First-principles data

Within HSE06, Ge replacing P in ordered Ga$_{0.75}$Al$_{0.25}$P (space group P$\bar{4}$3m, cubic) (atomically ordered alloy) (remark: not checked against measurements) is found to have an E(+/0) - E$_{VBM}$ of 0.16 eV, an E$_{CBM}$ - E(+/0) of 2.12 eV, an E(0/-) - E$_{VBM}$ of 0.48 eV and an E$_{CBM}$ - E(0/-) of 1.81 eV.

Within r²SCAN, Ga on Al's site next to Si on Al's site in alpha-Al2O3 (space group R-3c) (in its lowest form at each charge) (remark: its two charges lie on unlike sites or axes; not checked against measurements) is found to have an E(+/-) - E$_{VBM}$ of 6.19 eV, a d(E$_{T}$ − E$_{V}$)/dp, +1/-1 level of 34 meV/GPa and a ∂(E$_{CBM}$ − ε(+1/-1))/∂P of 15 meV/GPa.

Within DD-RSH-CAM + a hydrogenic model with r2SCAN's band mass, the Li interstitial in ordered Mg$_{0.125}$Zn$_{0.875}$Se (space group F$\bar{4}$3m, cubic) (atomically ordered alloy) (remark: a lower state may be missing; this method missed its lab check) is found to have an E(+/0) - E$_{VBM}$ of 3.18 eV and an E$_{CBM}$ - E(+/0) of 0.02 eV.

Ir replacing Bi in paraguanajuatite (bismuth triselenide) was studied in r2SCAN+rVV10 with HSE06 band edges (remark: spin-orbit coupling matters here, and is left out; less sure for a partly filled d or f shell; a charge may not be stable; this method missed its lab check), where its E(+/0) - E$_{VBM}$ equals 0.07 eV and its E$_{CBM}$ - E(+/0) equals 0.74 eV.

Within r²SCAN, B on Si's site next to a vacancy of Si in zinc-blende SiGe (space group F-43m) (an ordered alloy, net spin 0 μB at charge +1 and 1 μB at charge 0) (remark: the same atoms are lower as another defect; one charge would lose its carrier to a band; this method missed its lab check) is found to have an E(+/0) - E$_{VBM}$ of -0.03 eV and an E$_{CBM}$ - E(+/0) of 0.80 eV.

Within r²SCAN, S on N's site next to a vacancy of N in wurtzite GaN (space group P63mc) (in its lowest form at each charge) (remark: the pair may not be bound; not checked against measurements) is found to have an E(2+/+) - E$_{VBM}$ of 1.77 eV, a d(E$_{T}$ − E$_{V}$)/dp, +2/+1 level of -10 meV/GPa and a ∂(E$_{CBM}$ − ε(+2/+1))/∂P of 46 meV/GPa.

Within HISS, Pt replacing Si in 3C-silicon carbide (space group F$\bar{4}$3m, cubic) (total magnetization (μB): 1 for q = +1, 2 for q = 0) (remark: the spin is unsure; this method missed its lab check) is found to have an E(+/0) - E$_{VBM}$ of 1.40 eV and an E$_{CBM}$ - E(+/0) of 1.35 eV.

Sb replacing Zn in zinc telluride (ZnTe) (total magnetization (μB): 1 for q = 0, 0 for q = -1) was studied in HSE06, where its E(0/-) - E$_{VBM}$ equals 1.64 eV and its E$_{CBM}$ - E(0/-) equals 0.60 eV.

Within r²SCAN, a pair made of La replacing Hf and Ta replacing Hf in polar orthorhombic hafnium dioxide (space group Pca2$_{1}$, orthorhombic) (most stable geometry for each charge state) (remark: not checked against measurements) is found to have an E(-/3-) - E$_{VBM}$ of 4.42 eV, a d(E$_{T}$ − E$_{V}$)/dp, -1/-3 level of 16 meV/GPa and a ∂(E$_{CBM}$ − ε(-1/-3))/∂P of -5 meV/GPa.

Within HSE06, Au replacing Ga in CuAu-I ordered In$_{0.5}$Ga$_{0.5}$As (space group P$\bar{4}$m2, tetragonal) (chemically ordered alloy, most stable configuration at every charge state) (remark: the spin is unsure; not checked against measurements) is found to have an E(0/-) - E$_{VBM}$ of 0.32 eV, a d(E$_{T}$ − E$_{V}$)/dp, 0/-1 level of 9 meV/GPa and a ∂(E$_{CBM}$ − ε(0/-1))/∂P of 95 meV/GPa.

Within HSE06, the Ti interstitial in bixbyite dysprosium(III) oxide (remark: a lower state may be missing; not converged with the cell's size; less sure for a partly filled d or f shell; a charge may not be stable; the host's gap may be too narrow; this method missed its lab check) is found to have an E(-/2-) - E$_{VBM}$ of 5.40 eV and an E$_{CBM}$ - E(-/2-) of 0.06 eV.

Within r2SCAN with HSE06 band edges, Br replacing F in rutile magnesium fluoride (space group P4$_{2}$/mnm, tetragonal) (remark: the host's gap may be too narrow) is found to have an E(+/0) - E$_{VBM}$ of 2.36 eV and an E$_{CBM}$ - E(+/0) of 7.11 eV.